Calculated properties

Crystal	Symmetry	Case	Functional	Result
tetragonal BaTe3 (110)	P-421m	terminated by half a plane of Ba, with Te beneath, from the bulk band edges	r²SCAN+rVV10	ionization potential 3.42 eV
Ag3P11	Cm	Se on P's site, site 2a at 0.81 0 0.04	r²SCAN with HSE06 band edges	unpaired electrons (charge +1) 0.00; unpaired electrons (charge 0) 1; unpaired electrons (charge -1) 0.00